First-principles data

Task: estimate the r2SCAN result for PdSiTe [No. 29] (+1% biaxial strain parallel to (100)).
Answer: volume per atom 20.5 Å^3/atom

Task: estimate the PET-OMAD-S (machine-learned potential) result for ordered Al0.125In0.375Ga0.5As0.75Sb0.25 [No. 6].
Answer: volume per atom 26.2 Å^3/atom

Q: What does r2SCAN give for Cr2PbSrO8 [No. 119]?
A: The electron effective mass m* is 1.96 m_e.

Task: estimate the SCAN result for TaYMgSrO6 [No. 216].
Answer: calculated E_gap 3.66 eV

Q: What does r2SCAN give for ordered Ag2Si0.5Ge0.5S3 [No. 8]?
A: The harmonic mean of the directional hole effective masses is 1.003 m_e.

Task: estimate the r2SCAN result for Co5V4Sb5 [No. 82] (-1% biaxial strain parallel to (100)) (remark: doubtful).
Answer: harmonic mean of the directional hole effective masses 1.570 m_e

Q: What does LDA give for Ti2MoC2 [P-6m2]?
A: The N(E) within ~0.2 eV of EF is 0.441 states/eV per atom.

Q: What does r2SCAN0 give for ordered Cd0.5Zn0.5Se0.5Te0.5 [No. 9]?
A: The calculated direct band gap is 2.713 eV.

Q: What does r2SCAN give for AlMgAg2Sc4 [No. 166]?
A: The N(E) within ~0.2 eV of EF is 0.833 states/eV per atom.

Task: estimate the HSE06 result for Nb8Co4SnSb3 [Cm] (on the lattice of Hf8Co4SnSb3).
Answer: N(E) within ~0.4 eV of EF 0.347 states/eV per atom, spin polarisation of the electronic states near the Fermi level 13.93 % and maximum atom-resolved spin moment 1.943 μ_B

Q: What does r2SCAN give for Nb3Ru [Pm-3n] (-0.5% uniaxial strain along [111])?
A: The N(E) within ~0.2 eV of EF is 0.667 states/eV per atom, the strain energy per atom is 0.213 meV atom⁻¹ and the axial stress under uniaxial loading (tensile positive) is -0.805 GPa.

Task: estimate the PBEsol result for CoIr2Ti4 [No. 166].
Answer: formation energy per atom -0.60 eV/atom

Task: estimate the PBEsol result for β′-RuTa (under uniaxial strain of +1.5% in the [001] direction, other dimensions fixed).
Answer: N(E) within ~0.2 eV of EF 1.007 states/eV per atom, average vF 4.948 10⁵ m/s, strain energy per atom 3.668 meV atom⁻¹ and axial stress under uniaxial loading (tensile positive) 5.541 GPa

Q: What does rev-vdW-DF2+U give for C10H24Cu2N4O8 [P-1] (at 1 GPa) (remark: not the ground state)?
A: The magnetic moment per atom is 0.04 μ_B/atom.

Task: estimate the r2SCAN+SOC result for K2BaMnV2O8 [P-3m1] (-2% biaxial strain in the (11-20) plane).
Answer: magnetic moment per atom 0.36 μ_B/atom

Task: estimate the r2SCAN result for Pt2SrSbGe [No. 129].
Answer: volume per atom 21.5 Å^3/atom

Task: estimate the MS2 result for Sn2Al3MnY3 [No. 189].
Answer: calculated E_gap 0.00 eV

Q: What does PBEsol give for AlGa2As2P [No. 44]?
A: The longitudinal sound speed in the polycrystalline material is 5.536 km s⁻¹, the speed of sound (shear waves, polycrystal) is 3.181 km s⁻¹ and the ΘD (elastic) is 376.0 K.

Q: What does SevenNet-0 (machine-learned potential) give for CaInAsSe [R3m]?
A: The VRH shear modulus G is 8.42 GPa, the Young's modulus E in the Hill approximation is 23.38 GPa, the second-order elastic constant C11 is 48.90 GPa, the second-order elastic constant C12 is 25.32 GPa, the second-order elastic constant C13 is 26.60 GPa and the second-order elastic constant C33 is 59.94 GPa.

Q: What does PET-MAD-S 1.6 (machine-learned potential) give for ordered SnCdSe0.25S0.25Te1.5 [No. 2] (remark: without LO-TO splitting)?
A: The top zone-centre optical mode is 145 cm^-1.

Task: estimate the rev-vdW-DF2 result for Ge2Ga2Te5 [No. 164].
Answer: formation energy per atom -0.14 eV/atom

Q: What does PBEsol give for Pt3Si [No. 12] (-2% biaxial strain parallel to (100))?
A: The volume per atom is 14.4 Å^3/atom.

Task: estimate the PBEsol result for Co2NiPd3 [P3m1].
Answer: volume per atom 12.7 Å^3/atom

Q: What does PBEsol give for ScCN2F [No. 63]?
A: The theoretical density is 3.337 g/cm^3, the average nearest-neighbor distance is 1.562 Å, the unit-cell edge length a is 3.134 Å, the cell parameter along the b axis is 9.075 Å, the unit-cell parameter c is 7.278 Å and the average nearest-neighbor distance at the 9-coordinate Sc site is 2.396 Å.